{"formula": "PbSnSeTe", "sg": "P2/m, monoclinic", "xc": "DFT (PBEsol)", "compression modulus [GPa]": 49}